First-principles data

V_O near the a-HfO2/1L-MoS2 interface, 5.0 Å deep in the a-HfO2 layer measured from interface 2, bonded to 3 Hf
functional: HSE06+D3(BJ)
remark: one site in one model; one charge is only metastable; the defect moves or rebonds away from this site; not converged with the cell's size; a lower structure may be missing; this method missed its lab check
E_t − E_V (+2/+1, ML MoS2): 5.64 eV
thermodynamic (+2/+1) charge-state transition level below the CB minimum of single-layer MoS2: -3.52 eV
Fermi level above the amorphous HfO2 VBM at which charge states +2 and +1 have equal formation energy: 6.52 eV
trap level (+2/+1) below E_C of a-HfO2: -0.96 eV
E_t − E_V (+2/0, ML MoS2): 4.22 eV
thermodynamic (+2/0) charge-state transition level below the CB minimum of single-layer MoS2: -2.10 eV

S vacancy with 2 H atoms added near the interface between amorphous Al2O3 and monolayer MoS2, located in the single layer of MoS2, 1.5 Å off interface #1
functional: HSE06+D3(BJ)
remark: one site in one model; one charge is only metastable; this method missed its lab check
E_t − E_V (0/-1, ML MoS2): 2.24 eV